rVV10 gives chromium incorporated on the molybdenum sublattice (Cr<sub>Mo</sub>) in WMoS<sub>2</sub>Te<sub>2</sub> (space group P-6m2) (at a (0001) biaxial strain of -1.6% (ordered structure's axes), site fraction 1/4) a substitution energy of 0.91 eV.
SevenNet-0 (machine-learned potential) gives P substituting for O (site 2 of 10) in MgGe2O5 (space group Pc) (1 in 20) a substitution energy of 4.60 eV.
DFT-PBE gives tantalum incorporated on the niobium sublattice (Ta<sub>Nb</sub>) in Heusler NbRu<sub>2</sub>Al (1 out of 8) (remark: doubtful: it includes the strain energy of another functional's geometry) a substitution energy of -0.46 eV.
MACE-MPA-0 (machine-learned potential) gives nickel incorporated on the cobalt sublattice (Ni<sub>Co</sub>) in SrCo<sub>2</sub>As<sub>2</sub> (space group I4/mmm) (1 out of 10) a substitution energy of -0.05 eV.
DFT-r2SCAN predicts that Al substituting for C in CSi7 (space group Pmm2) (1 in 4) (remark: doubtful) has a substitution energy of -0.21 eV.
RPBE predicts that O substituting for N in rock-salt HfN (space group Fm-3m) (1 in 16) (remark: doubtful: it includes the strain energy of another functional's geometry) has a substitution energy of -0.96 eV.
DFT-PBEsol gives arsenic incorporated on the sulfur sublattice (As<sub>S</sub>) (site 1 of 4) in Pb<sub>5</sub>Sn<sub>2</sub>S<sub>4</sub>Se<sub>3</sub> (space group C2) (1 out of 8) a substitution energy of 1.22 eV.
DFT (LDA) gives zinc incorporated on the lithium sublattice (Zn<sub>Li</sub>) (next to 4 Li, 1 Na and 3 Sc) in NaLi<sub>6</sub>Sc (space group R-3m) (1 out of 24) a substitution energy of -0.82 eV.
PBE+D3(BJ) gives lead incorporated on the aluminum sublattice (Pb<sub>Al</sub>) in AlBNP (space group P3m1) (1 out of 9) a substitution energy of 4.34 eV.
optB88-vdW predicts that Zr substituting for Ti (site 2 of 3) in Ti4Pt4Ge3Si (space group Amm2) (1 in 8) (remark: doubtful: it includes the strain energy of another functional's geometry) has a substitution energy of -0.21 eV.
DFT-r2SCAN gives bismuth incorporated on the lead sublattice (Bi<sub>Pb</sub>) in PbCdSSe (space group R3m) (1 out of 7) (remark: doubtful: it includes the strain energy of another functional's geometry) a substitution energy of 1.37 eV.
DFT-r2SCAN predicts that Al substituting for Si (next to 1 Ge and 3 Sn) in Si2GeSn (space group R3m) (1 in 14) has a substitution energy of 0.47 eV.
DFT-r2SCAN gives titanium incorporated on the scandium sublattice (Ti<sub>Sc</sub>) in ScIn<sub>3</sub>O<sub>6</sub> (space group R3) (1 out of 4) a substitution energy of 1.98 eV.
DFT-PBE predicts that oxygen incorporated on the phosphorus sublattice (O<sub>P</sub>) (site 1 of 2) in Al<sub>6</sub>P<sub>5</sub>N (space group P31m) (1 out of 15) (remark: doubtful: it includes the strain energy of another functional's geometry) has a substitution energy of -1.76 eV.
DFT (LDA) predicts that F substituting for O (next to 1 Pd) in Ba2PdO3 (space group Immm) (1 in 15) (remark: doubtful: it includes the strain energy of another functional's geometry) has a substitution energy of -1.40 eV.
MACE-MPA-0 (machine-learned potential) gives Ge substituting for In in CuInF4 (space group C2/m) (1 in 5) a substitution energy of 0.82 eV.